First-principles data

| Formula | Case | Method | Remark | Nearest Ru neighbor distance of the Fe solute [Å] | Nearest Si neighbor distance of the Fe solute [Å] | Nearest N neighbor distance of the Fe solute [Å] | Fe solute charge from Bader analysis [e] | Atomic magnetic moment of the Fe solute, Hirshfeld partitioning [Bohr magnetons] | Voronoi atomic volume of segregated Fe [Å3] |
|---|---|---|---|---|---|---|---|---|---|
| Fe at the coincidence interface between Ru(0001) and β-Si3N4(0001) | most favorable segregation site, 1 solute per 1.58 nm², supercell with 25:3 surface cells, rotation angle 30°, in-plane strains in Si3N4 of 2.6% and 2.6% | r2SCAN meta-GGA | an idealized interface, with no sites tried inside the Si3N4 | 2.56 | 3.02 | 3.04 | 0.58 | 3.07 | 15.0 |